First-principles data

MnRh$_2$In in Fm$\bar{3}$m, lead at the indium position, 1 in 8
functional: DFT-HSE06
remark: not the ground state; doubtful
net spin moment of the cell: 39 μB

chalcopyrite AgInTe$_2$, cobalt at the silver position, 1 in 8
functional: N12
net spin moment of the cell: 2.072 μB
largest spin moment on one atom: 1.581 μB

Mg$_6$MnO$_8$ in Fm$\bar{3}$m, neutral oxygen self-interstitial, 30-atom cell
functional: TASK
net spin moment of the cell: 6 μB
largest spin moment on one atom: 3.049 μB

In$_6$AlP$_7$ in R3m, neutral phosphorus vacancy (site 5 of 7), 42-atom cell
functional: vdW-DF-C09
remark: doubtful
net spin moment of the cell: 0.377 μB
largest spin moment on one atom: 0.123 μB

CoPtF$_6$ in P$\bar{3}$1c, chromium at the cobalt position, 25% Cr
functional: DFT-PBEsol
net spin moment of the cell: 11 μB
largest spin moment on one atom: 2.543 μB

lithium niobite (LiNbO$_2$), rhenium at the niobium position, 1 in 8
functional: TASK
net spin moment of the cell: 2 μB
largest spin moment on one atom: 0.883 μB

rhombohedral Ca2 La1 O6 Ru1 in R-3, Re substituting for Ru, 1 of 4 replaced
functional: WC
remark: doubtful
net spin moment of the cell: 7 μB
largest spin moment on one atom: 1.695 μB

Mg2SiO4 in Fd-3m, Ta substituting for Mg, 1 in 8
functional: PBEsol+SOC
net spin moment of the cell: 0.927 μB
largest spin moment on one atom: 0.606 μB
largest orbital moment on one atom, in size: 0.065 μB

alpha-Ga$_2$O$_3$, tungsten at the gallium position, 1 in 16
functional: rev-vdW-DF2
net spin moment of the cell: 2.926 μB
largest spin moment on one atom: 2.130 μB

Ba$_3$CaRu$_2$O$_9$ in P6$_3$/mmc, bismuth at the ruthenium position, 1 in 4
functional: DFT-r2SCAN
remark: not the ground state
net spin moment of the cell: 7 μB
largest spin moment on one atom: 1.643 μB

pseudobrookite-type Al$_2$TiO$_5$, palladium at the aluminum position, 12.5% Pd
functional: DFT-PBEsol
net spin moment of the cell: 1 μB
largest spin moment on one atom: 0.528 μB

CuAu-ordered CuInS$_2$, gold at the indium position, 1 in 8
functional: DFT-PBEsol
remark: doubtful
net spin moment of the cell: 0.135 μB
largest spin moment on one atom: 0.015 μB

zincblende InSb, ruthenium at the indium position, 1 in 16
functional: DFT (LDA)
remark: doubtful: the moment doesn't fit the electron count, so bands are partly filled on this k-mesh
net spin moment of the cell: 0.749 μB
largest spin moment on one atom: 0.318 μB

Al$_5$B$_2$N$_7$ in R3m, carbon at the nitrogen position (site 5 of 7), 3.57% C
functional: DFT-PBEsol
remark: doubtful
net spin moment of the cell: 0.120 μB
largest spin moment on one atom: 0.031 μB

SiO$_2$ in C2/m, lithium at the silicon position (site 1 of 2), 1 in 12
functional: DFT (LDA)
net spin moment of the cell: 1 μB
largest spin moment on one atom: 0.235 μB

KTaO$_3$ in Cmmm, neutral oxygen vacancy (site 3 of 3), 30-atom cell
functional: WC
remark: doubtful: the moment doesn't fit the electron count, so bands are partly filled on this k-mesh
net spin moment of the cell: 1.058 μB
largest spin moment on one atom: 0.294 μB

hexagonal K3Bi in P63/mmc, Se substituting for Bi, 1 in 6
functional: DFT-r2SCAN
remark: doubtful
net spin moment of the cell: 0.496 μB
largest spin moment on one atom: 0.016 μB

ZrTaN$_3$ in Pnma, ruthenium at the tantalum position, 1 in 8
functional: DFT-r2SCAN
net spin moment of the cell: 0.969 μB
largest spin moment on one atom: 0.436 μB

CuAl$_3$P$_2$Se$_2$ in P$\bar{4}$m2, sulfur at the phosphorus position, 1 in 8
functional: WC
remark: doubtful
net spin moment of the cell: 0.323 μB
largest spin moment on one atom: 0.029 μB

Cu2ZnGeTe4 in I-42m, Mn substituting for Ge, 1 in 4
functional: DFT-r2SCAN
remark: doubtful: the moment doesn't fit the electron count, so bands are partly filled on this k-mesh
net spin moment of the cell: 3.891 μB
largest spin moment on one atom: 4.272 μB

KGaSe$_2$ in C2/c, arsenic at the selenium position, 1 in 16
functional: DFT-r2SCAN
net spin moment of the cell: 1 μB
largest spin moment on one atom: 0.419 μB

NaHSe in Ama2, phosphorus at the selenium position, 1 in 16
functional: DFT-r2SCAN
net spin moment of the cell: 1 μB

MnFeGe in P31m, lead at the germanium position (next to 6 Fe and 3 Mn), 1 in 9
functional: BEEF-vdW
remark: doubtful
net spin moment of the cell: 44.31 μB

BaCo2S3 in Cmcm, N substituting for S (4-fold site), 1 in 12
functional: HSE03
net spin moment of the cell: 19 μB
largest spin moment on one atom: 2.417 μB

Ba2WO5 in Pnma, Sc substituting for W, 1 in 4
functional: r²SCAN+D3(BJ)
net spin moment of the cell: 3 μB
largest spin moment on one atom: 0.869 μB

SrWO4 in C2/c, Ni substituting for W, 1 in 4
functional: DFT-r2SCAN
net spin moment of the cell: 4 μB
largest spin moment on one atom: 1.498 μB

Sb$_4$Te$_3$ in R$\bar{3}$m, manganese at the antimony position (6-fold site), 1 in 28
functional: TM
remark: doubtful: the moment doesn't fit the electron count, so bands are partly filled on this k-mesh
net spin moment of the cell: 4.495 μB
largest spin moment on one atom: 4.211 μB

CaSe$_2$O$_5$ in C2/c, neutral copper in an interstitial position, 32-atom cell
functional: r²SCAN+D3(BJ)-ATM
net spin moment of the cell: 1 μB

lithium niobate-type MgTiO$_3$, barium at the titanium position, 1 in 14
functional: DFT-PBEsol
net spin moment of the cell: 2 μB
largest spin moment on one atom: 0.340 μB

ICl in Cmcm, tellurium at the iodine position, 1 in 16
functional: DFT (LDA)
net spin moment of the cell: 0.999 μB
largest spin moment on one atom: 0.411 μB

Bi4Si3O12 in I-43d, Be substituting for Si, 1 in 6
functional: DFT-r2SCAN
net spin moment of the cell: 2 μB
largest spin moment on one atom: 0.147 μB

Mg2AuGaSe4 in I-42m, neutral Ga vacancy, 32-atom cell
functional: PBEsol+D3
remark: doubtful
net spin moment of the cell: 0.000 μB
largest spin moment on one atom: 0.000 μB